Calculated properties

Q: What does ωB97M-V/C-PCM//B3LYP-D4 give for the cleavage of the Si–N bond of the silicon nitride cluster model Si(OH)$_3$-NHSiH$_3$ by H$_3$PO$_4$ in aqueous solution (6 additional explicit H₂O, etchant at 1 mol L⁻¹, associative reaction path) (remark: this method missed its lab check)?
A: The reactant-complex free energy at 25 °C, referenced to the free reactants is 27.8 kJ mol⁻¹, the G$_{rel}$ of the 1st TS (forming Si–O bond, 25 °C, zero at separated reactants) is 41.5 kJ mol⁻¹, the relative Gibbs energy of the intermediate adduct (25 °C, separated reactants taken as zero) is 8.9 kJ mol⁻¹, the Gibbs energy of the Si–N cleavage transition state (TS2) at 25 °C measured from the reactants at infinite separation is 38.6 kJ mol⁻¹ and the product-complex free energy at 25 °C, referenced to the free reactants is -22.9 kJ mol⁻¹.

Task: estimate the r2SCAN with half a core hole result for an O atom (neighbours Zn at 2.00 Å (which has 4 O), In at 2.19 Å (6 O), In at 2.27 Å (6 O), In at 2.28 Å (6 O)) in amorphous In-Zn oxide (In:Zn = 2:1) (defect-free, quenched sample 6, 1 eV broadening, energy scale calibrated to ZnO's measured peak) (remark: not checked against measurements; a learned potential made the glass).
Answer: σ$_{peak}$ (O K-edge absorption, 1st of 3 peaks) 1.20 Mb, X-ray absorption cross-section σ at the 2nd of 3 O K-edge peaks 1.14 Mb and maximum cross-section of the 3rd of 3 peaks in the O K-edge absorption spectrum 0.41 Mb

Task: estimate the r2SCAN+rVV10 result for the reaction WF5* → WF4* + F* (further dissociation; following WF6 → WF5* + F*; the grafted W is bonded to one Pt of the surface) on adsorbate-free Pt(111) (1.07 nm² simulation cell) (remark: not checked against measurements; its electronic state is in doubt).
Answer: energy barrier 0.81 eV and ΔE‡_rev 0.08 eV

Q: What does B3LYP-D4/C-PCM give for the aqueous cleavage of the Si-O bond of Si(OSiH3)(CH3)2-OSiH3 (a cluster model of a low-k organosilicate) by F⁻ (3 further explicit waters, etchant at 1 mol/L, associative path) (remark: this method missed its lab check)?
A: The Gibbs free energy at 25 °C of the upper point relative to the lower point (points taken from the ωB97M-V barrier) is 98.6 kJ mol⁻¹.

Task: estimate the rev-vdW-DF2 on r2SCAN+rVV10 geometries result for the reaction Si-CH3 + H2S → Si-SH + CH4 of one molecule with one Si-CH3 bond in OSG network (SiCOH) of composition Si$_{22}$C$_{22}$O$_{33}$H$_{66}$ with as many CH3 groups as silicon atoms (at one typical 1.84 Å bond, attacked Si bonded to O at 1.62, 1.63, 1.63 Å and C at 1.84 Å, leaving C bonded to 3 H and 1 Si at 111°, 111° and 111° to the bond) (remark: barely checked against measurements; the glass is a bond-switching model; probably about 0.2 eV too low, to judge by coupled cluster on molecules).
Answer: TS energy (relative to the isolated molecule and bare glass) 2.32 eV and energy barrier relative to the most stable pre-reaction complex at the bond 2.53 eV

Task: estimate the r²SCAN result for Ta on Al's site in Ga7AlAs8 (F-43m) (an ordered alloy) (remark: the spin is unsure).
Answer: unpaired electron number in the q = +2 state 0.0, unpaired electron number in the q = +1 state 1, unpaired electron number in the q = 0 state 2, Ta local moment for q = +1 (PAW sphere) 0.63 μ_B and Ta local moment for q = 0 (PAW sphere) 1.14 μ_B

Task: estimate the rev-vdW-DF2 result for SiH$_3$SiH$_2$SiH$_2$/CoSi$_2$(111) (Si termination, CO precoverage 3.6 nm⁻²) (periodic surface cell of 1.12 square nanometres) (remark: this method missed its lab check on clean surfaces; a pose with a barely broken bond is lower; an adsorbed state may be short-lived).
Answer: adsorption energy difference from the bare surface (positive if weaker) 0.26 eV

Q: What does CCSD(T)//ωB97X-D3(BJ) give for the gas-phase dissociative electron attachment e⁻ + ScCl2(OiPr) → ScCl(OiPr)⁻ + Cl (remark: not checked against measurements; spin-contaminated)?
A: The reaction threshold energy from thermochemistry at 0 K is 4.20 eV.

Task: estimate the LAK on r2SCAN geometries result for a Zn atom (bonded to 5 O; 3.78 Å from the defect) at an O vacancy (charge 0; the missing O was bonded to 2 In, 1 Ga and 1 Zn; nearest metals Ga at 2.2 Å, Zn at 2.2 Å, In at 2.3 Å, In at 2.6 Å and In at 3.0 Å) in amorphous mixed oxide of indium, gallium and zinc in the atomic proportions 2:1:1 (remark: such values missed their lab check; a learned potential made the glass; includes a lasting rearrangement of the glass; the sign means little, as η is near 1).
Answer: ⁶⁷Zn NMR quadrupolar coupling parameter C_Q -26.4 MHz

Q: What does r²SCAN give for In at the coincidence interface of Mo(110) with Ru(0001) (most stable site, one solute atom per 1.05 nm², matched at 15:16 surface cells, rotated by 24.7°, Ru strained by 3% and 0.9%) (remark: an idealized interface, with no sites tried inside the Ru)?
A: The shortest In-Ru distance from the solute is 2.56 Å, the shortest In-Mo distance from the solute is 2.74 Å, the Bader charge of the In solute is 0.06 e and the V$_{Voronoi}$ of the In solute is 17.1 Å³.

Task: estimate the r2SCAN+rVV10 result for the reaction Si-Si + NH3 → Si-NH2 + H-Si of one molecule with one Si-Si bond in SiN:H (Si-rich, amorphous, H content 13 at.%, model Si$_{52}$N$_{56}$H$_{16}$) (at one 2.37 Å bond picked as typical, with the attacked Si bonded to 2 N and 2 Si, and the leaving Si to 1 H, 2 N and 1 Si at angles of 100°, 114° and 119° to the bond) (remark: this method missed its lab check on reaction energies; the glass is a bond-switching model; other bonds change too).
Answer: energy of reaction from the separated gas molecule and glass, negative when energetically favored 0.66 eV

Q: What does r2SCAN-D4/SMD//B3LYP-D4 give for Hf-N bond breaking by aqueous HF etchant on surface-oxidized Hf nitride (surface cluster model Hf(OH)$_3$-NHHf(OH)$_3$) (3 extra explicit H2O, [etchant] = 1 M, incoming ligand coordinates to the metal first) (remark: this method missed its lab check; includes the metal's uptake of water; the metal may hold too few waters; forms with a further bridge, which can be much lower, were left out)?
A: The Gibbs free energy of the intermediate (bond intact, new non-water ligand on the metal) relative to the separated reactants at 25 °C is -207.2 kJ mol⁻¹.

Q: What does HSE06 on r2SCAN geometries give for an In atom (bonded to 6 O; 3.65 Å from the defect) at an O vacancy (charge 0; the missing O was bonded to 3 Ga; nearest metals Ga at 1.5 Å, Ga at 1.8 Å, Ga at 2.4 Å, Ga at 2.9 Å and In at 3.6 Å) in amorphous In-Ga oxide (In:Ga = 1:5) (remark: such values missed their lab check, which had only other elements; a learned potential made the glass)?
A: The ¹¹⁵In NQCC (C_Q) is -129 MHz.

Task: estimate the HSE result for a Cd atom occupying an Y lattice site in YAl$_3$N$_4$ (Cm) (atomically ordered alloy) (remark: not checked against measurements).
Answer: emission bandwidth at 300 K for electron capture by a center of charge 0 0.52 eV

Task: estimate the RPBE//rev-vdW-DF2 result for Cl atom adsorbed on Ru–Si-terminated CsCl-structured RuSi(110) bearing 12.3 F/nm² (periodic surface cell of 0.97 square nanometres) (remark: the same calculation in rev-vdW-DF2 missed its lab check on clean surfaces; the surface itself rearranges; the layer rearranges into a lower form than its reference; the layer has a lower arrangement that the search missed; may include a further rebuilding of the surface).
Answer: binding energy to the surface (negative if bound) -2.19 eV

Q: What does PBEsol ΔSCF on r2SCAN+rVV10 geometries give for an N atom (bonded to N, and to 3 W of the surface) of intact adsorbed N2O on adsorbate-free W(110) (surface coverage 0.88 nm⁻²) (remark: its lab check passed, but had no case like this; at best metastable, as a reacted form is lower)?
A: The N 1s core-level binding energy relative to E$_F$ (calibrated against one experimental peak) is 398.12 eV.